DFT results

Task: estimate the PBEsol+D3(BJ) result for monoclinic AlCuSeTe (Cc).
Answer: mean electron mass 0.12 m_e